First-principles data

Calculations on TiNbAl2 (space group Fm-3m) (on the lattice of TiNbRu2) with SCAN yield a calculated band-gap energy of 0.00 eV.

When unstrained BeSe (F-43m) is measured, the band gap is 4.2 eV. With evGW0@r2SCAN, we obtain for zinc blende beryllium selenide (space group #216) (+2.4% biaxial strain in the (111) plane) a calculated band-gap energy of 4.05 eV.

With HSE12, we obtain for TiPdAl (space group P63/mmc) a calculated band-gap energy of 0.00 eV.

Calculations on Pb2CdSn2S5 (space group R-3m) (-0.75% biaxial strain in the (0001) plane) with WC (remark: doubtful: the gap is so narrow that the bands may be crossed or inverted) yield a calculated band-gap energy of 0.08 eV.

Calculations on CaCuSi2 (space group P63/mmc) with PBEsol yield a calculated band-gap energy of 0.00 eV.

With r2SCAN+D3(BJ), we obtain for cubic GaInYZr (space group #216) a calculated band-gap energy of 0.00 eV.

With LAK, we obtain for hexagonal GeSe2Ta (space group #187) a calculated band-gap energy of 0.00 eV.

Calculations on monoclinic AlInS3 (space group #9) with AM05 yield a calculated band-gap energy of 2.09 eV.

With HSE06, we obtain for LuSc2S3 (space group P-3m1) a calculated band-gap energy of 0.00 eV.

Calculations on trigonal Hf3Se8Zr (space group #164) (at 2 GPa) with PBE0-1/3 yield a calculated band-gap energy of 1.83 eV.

Calculations on orthorhombic AlIn3P3Sb (space group #25) (+3% biaxial strain in the (100) plane, other dimensions held) with revTPSS yield a calculated band-gap energy of 0.19 eV.

With HSE06, we obtain for tetragonal CdCN2 (cadmium cyanamide) (space group #119) a calculated band-gap energy of 3.33 eV.